DFT results

PBEsol gives Ru [Fm-3m] (in compression along [111], other stresses relaxed) (remark: not checked against measurements; in r2SCAN an instability sets in before the peak) an ideal compressive strength (first peak of the true stress) of 100.9 GPa and an engineering compressive strain at the peak stress of 14.6 %.